{"compound": "TaRu5Si4", "space_group": "P4/mmm", "system": "(110) surface, 6.2 Å film", "method": "SOGGA", "remark": "doubtful: it includes the strain energy of another functional's geometry", "surface energy γ [J/m2]": 2.49}
{"compound": "VIr8(110) surface", "space_group": "I4/mmm, no. 139", "system": "11.4 Å thin film", "method": "r2SCAN", "surface energy γ [J/m2]": 3.02}
{"compound": "ordered Sc0.6Ga0.2Al0.2N(010) surface", "space_group": "Imm2, no. 44", "system": "4.4 Å thin film", "method": "r2SCAN", "E_vac − E_CBM [eV]": 2.46}
{"compound": "MgHgZnS3", "space_group": "Imm2", "system": "(010) surface, 6.0 Å film", "method": "PET-OMat-S (machine-learned potential)", "surface energy γ [J/m2]": 0.40}
{"compound": "ordered AlAs0.5Sb0.5", "space_group": "R-3m, no. 166", "system": "neutral missing Al atom, cell size N_atoms = 28", "method": "r2SCAN", "mean radial displacement of the defect's first coordination shell (positive outward) [angstrom]": -0.090, "max. displacement of host atoms [angstrom]": 0.399}
{"compound": "La2Cu9Mn3As7", "space_group": "P-6, no. 174", "method": "PBEsol", "remark": "not the ground state", "density of states within about 0.4 eV of the Fermi energy [states/eV per atom]": 0.399, "spin polarisation in the vicinity of the Fermi level [%]": -15.28, "maximum local spin moment [μB]": 3.630}
{"compound": "ScW(110) surface", "space_group": "P4/nmm, no. 129", "system": "9.1 Å thin film", "method": "r2SCAN", "density of states within about 0.2 eV of the Fermi energy [states/eV per atom]": 1.021}
{"compound": "LaNiRuGe2", "space_group": "I-4m2", "system": "(100) surface, 10.2 Å film", "method": "optB88-vdW", "remark": "doubtful: it includes the strain energy of another functional's geometry", "surface energy γ [J/m2]": 1.54}
{"compound": "Cu2Te", "space_group": "C2/m", "system": "neutral Cu interstitial, 24-atom cell", "method": "HSE06+D3(BJ)", "density of states within about 0.4 eV of the Fermi energy [states/eV per atom]": 0.151}
{"compound": "La3NPBi", "space_group": "P21/m, no. 11", "method": "HSE06", "density of states within about 0.4 eV of the Fermi energy [states/eV per atom]": 0.067}
{"compound": "Ag2RhCl6", "space_group": "R-3", "method": "r2SCAN+D3(BJ)", "V/N [Å3/atom]": 22.3}
{"compound": "Sr2PtCu3As4", "space_group": "P-4m2, no. 115", "system": "Pb incorporated on the As sublattice (site 2 of 3), 12.5% Pb doping", "method": "rev-vdW-DF2", "density of states within about 0.4 eV of the Fermi energy [states/eV per atom]": 0.343}
{"compound": "BiGaO3", "space_group": "P21/c, no. 14", "method": "PBEsol", "aggregate shear-wave velocity VS [km/s]": 2.010, "elastic Debye temperature θD [K]": 275.2}
{"compound": "FeRh4Co", "space_group": "Pmmm, no. 47", "system": "neutral antisite Fe on the Rh sublattice (next to 4 Fe and 8 Rh), cell size N_atoms = 48", "method": "r2SCAN", "mean radial displacement of the defect's first coordination shell (positive outward) [angstrom]": -0.010, "max. displacement of host atoms [angstrom]": 0.035}
{"compound": "V2ZnN", "space_group": "R-3m", "method": "PBEsol", "B0 [GPa]": 184}
{"compound": "SrMgAl3", "space_group": "I-4m2, no. 119", "system": "neutral antisite Mg on the Al sublattice (4-fold site), vs. pure elements, 45 atoms/cell", "method": "MACE-MPA-0 (machine-learned potential)", "E_f [eV]": 0.27}